With r2SCAN meta-GGA, we obtain for Si→Se substitution at the NiSi(101)/Si(111) junction interface (areal density 1.95 × 10¹⁴ cm⁻²) (remark: an idealized interface; this method failed its lab check) an energy relative to the main interface site (in place of Si, in the interior of Si) of 2.61 eV, an energy relative to the main interface site (in place of Si, in the sixth atomic layer of Si) of 2.55 eV, an energy relative to the main interface site (in place of Si, in the third atomic layer of Si) of 1.89 eV, an energy relative to the main interface site (in place of Si, in the first atomic layer of Si) of 1.56 eV, an energy relative to the main interface site (in place of Si, in the first atomic layer of NiSi) of 0.00 eV and an energy relative to the main interface site (in place of Si, in the interior of NiSi) of 2.41 eV.
With r2SCAN+rVV10, we obtain for Fe$_{2}$B(101) on Ti$_{3}$AlC(100) a work of separation of 3.81 J/m², a shortest distance across of 1.68 Å and a contact potential of -0.16 eV.
With r2SCAN+rVV10, we obtain for R-3m Bi(01-12) on P63/mmc BaAgSb(10-10) a shortest distance across of 2.94 Å and an interface dipole of 0.40 eV.
Calculations on an In$_{x}$Ga$_{1-x}$P (x = 0.3125)/Ge heterostructure, strained to GaAs (110) with HSE06 + SOC (remark: this method failed a lab check: barrier for electrons) yield an electron barrier from the first layer into the second of -0.248 eV.
Calculations on Ca0.5Pb0.5ZrO3/PbZr0.25Ti0.75O3 on Ca0.5Pb0.5ZrO3(001) with a dielectric-dependent hybrid + SOC yield a hole barrier from the first layer into the second of 0.006 eV, a theoretical first layer's gap of 4.344 eV and a theoretical second layer's gap of 2.463 eV.
Calculations on Pm-3m RuAl(100) on Pm-3m MgAg(100) with r2SCAN+rVV10 yield a work of separation of 3.39 J/m², a shortest distance across of 2.61 Å and a contact potential of 1.00 eV.
With HSE06 + SOC, we obtain for AlAs0.5625Sb0.4375/In0.3125Al0.6875As on InP(001) an electron barrier from the first layer into the second of -0.069 eV, a hole barrier from the first layer into the second of 0.225 eV, a theoretical first layer's gap of 1.553 eV and a theoretical second layer's gap of 1.709 eV.
With r2SCAN+rVV10 with HSE06 band edges, we obtain for Mo(110) on a Si-terminated La$_{2}$SiO$_{5}$(010) (X1 oxyorthosilicate type) substrate an electron barrier of 1.87 eV.
With r2SCAN with HSE06 band edges, we obtain for Gd$_{3}$Si$_{5}$ on a Si(100) substrate, with segregated Ga (remark: this method failed its lab check; 4f levels left out) an electron barrier of 0.31 eV and a hole barrier of 0.81 eV.
Calculations on Si0.09375Ge0.90625/GaAs0.625P0.375 on Ge(110) with HSE06 + SOC (remark: this method failed a lab check: barrier for electrons) yield an electron barrier from the first layer into the second of 0.155 eV.
With r2SCAN+rVV10, we obtain for a Bi(0001) contact to monolayer ZrS$_{3}$ a unrelaxed work of separation of 0.303 J/m², a spacing of 3.29 Å, a work function of the contact of 4.067 eV and a change of vacuum level on adding the sheet of 0.680 eV.
Calculations on the CdZnTe$_{2}$(001) [zincblende (100)]/ZnTe(100) interface, coincidence cell 2 with r2SCAN+rVV10 with dielectric-dependent hybrid r2SCAN band edges (remark: not checked against measurements) yield a valence offset (film less substrate) of -0.04 eV and a conduction offset (film less substrate) of -0.53 eV.
With r2SCAN meta-GGA, we obtain for ZrO$_{2}$ with a Ba$_{3}$Nb overlayer (remark: a learned potential made the glass; this method failed a lab check: effective work function on HfO₂) an effective work function of 3.492 eV.
With r2SCAN+rVV10, we obtain for Ti$_{3}$Al(0001) on ZrSe$_{2}$(0001) (remark: this method failed a lab check: work of separation) a work of separation of 1.80 J/m².
With r2SCAN+rVV10, we obtain for AgMg(110) on a HfO$_{2}$(210) (polar orthorhombic hafnia structure) substrate a spacing of 1.71 Å.
With HSE06 hybrid DFT, we obtain for chlorine interstitial at the interface between CoSi$_{2}$(001) and Si$_{0.5}$Ge$_{0.5}$(001) (areal density 1.62 × 10¹⁴ cm⁻²) (remark: a lone dopant may differ; an idealized interface; the same calculation in r2SCAN failed its lab check) an electron barrier of 0.50 eV and a hole barrier of 0.43 eV.